First-principles data

compound, symmetry, system, functional, remark, result
Zn6SSe2Te3, Cm, -, HISS, -, computed widest band gap in the vicinity of the Fermi level 1.771 eV; computed energy gap between occupied and unoccupied states 1.771 eV
MgCo6GaC2, Fm-3m, "neutral cobalt antisite on the magnesium site, supercell size: 40 atoms", HSEsol, doubtful, total spin magnetic moment of the cell 33.65 Bohr magnetons
As4Se3, R-3m, "Bi substituting for Se (6-fold site), 1 in 21", r2SCAN+D3(BJ), -, lattice constant a 3.754 Å; c lattice constant 40.43 Å; ⟨d⟩ from the doped site to its 6 NNs 2.856 Å; change in cell volume per atom 2.615 %
Ti3Si5C8, Pm, "substitutional germanium impurity at the carbon site (site 3 of 8), substituted fraction x = 1/16", r²SCAN, -, lattice constant a 5.544 Å; b lattice parameter 3.196 Å; c lattice constant 10.68 Å; ⟨d⟩ from the doped site to its 4 NNs 2.291 Å; change in cell volume per atom 4.093 %
CoIrPt2Si2, P-4m2, -, rSCAN, -, computed band gap 0.00 eV
aluminum monoxycarbide (Al2CO), I-42d, -, GAM, -, low-frequency dielectric constant 12.2
Pd5Ni, P4/mmm, -, PET-OMat-S (machine-learned potential), -, ΔH_f 0.00 eV atom⁻¹
Cs2RbScF6, -, "(110) slab, ca. 13 Å thick, in the ordered crystal's own setting, outermost F sites occupied by H", GGA-PBEsol, -, z_max − z_min of the atomic positions 12.07 Å; nearest-neighbour distance from a substitution site to the rest of the slab 1.967 Å
Ag5Cu4, R3, -, r²SCAN, -, DOS within ~0.4 eV of E_F 0.272 states/eV per atom
VAlO3, P21/m, "(100) surface, 4.9 Å film", HSE, not the ground state, surface energy γ 1.51 J m-2
(100)-oriented RbNa2AuO2 surface, Pnnm, thickness t = 11.2 Å, r²SCAN, -, electron affinity (EA) 1.71 eV
In9Sn2Bi, P4/mmm, "neutral tin antisite on the indium site (site 3 of 4), 24-atom cell, chemical potentials of the pure elements", r2SCAN+SOC, doubtful: it includes the strain energy of another functional's geometry, formation enthalpy 0.21 eV